Formula	System	Method	Remark	Result
bare TiN(100)	surface Ti atom (bonded to 5 N, and to N of the adsorbate; 0.1 Å below the adsorbate-free surface's top heavy atom) beside intact adsorbed SiH3(NMe2), coverage 0.86 per nm²	RPBE ΔSCF on r²SCAN+rVV10 geometries	its lab check passed, but had no case like this	Ti 2p3/2 binding energy shift relative to the substrate peak 0.01 eV
clean anatase TiO2(101) surface	surface Ti atom (bonded to 5 O, and to Cl of the adsorbate; 0.7 Å below the adsorbate-free surface's top heavy atom) beside intact adsorbed AlMe2Cl, coverage 0.86 per nm²	r²SCAN ΔSCF on r²SCAN+rVV10 geometries	its lab check passed, but had no case like this; less sure, as electrons probably drifted into a level that the hole pulls down; less sure for a transition metal in a compound	Ti 2p3/2 binding energy shift relative to the substrate peak -0.06 eV; Ti 2p3/2 final-state shift vs. the substrate line 0.08 eV